tetragonal Zn2Ga intermetallic in I4/mmm, In substitutional on Ga, 1/9 substitution by WC (remark: doubtful: it includes the strain energy of another functional's geometry) => substitution energy 0.54 eV
foordite (Nb2SnO6), (001) surface plane, 5.6-Å-thick slab by DFT-r2SCAN (remark: doubtful: the cells may differ in a second way, such as a distortion that only some of them made, so their differences needn't come from the stated change) => ionization energy 7.23 eV
rhombohedral Al4InN2P3 in R3m, (11-20) surface plane, 7.3-Å-thick slab by SevenNet-l3i5 (machine-learned potential) => surface energy 0.57 J/m²
rhombohedral thallium tantalum fluoride (TlTaF6) in R-3, neutral Tl monovacancy, 32-atom supercell by DFT-PBEsol => mean outward shift of the defect site's first shell of neighbours -0.082 Å, largest shift of a host atom 0.410 Å